{"compound": "MnNiZn2", "space_group": "Fm-3m", "method": "r2SCAN", "volume [Å³ per atom]": 12.7}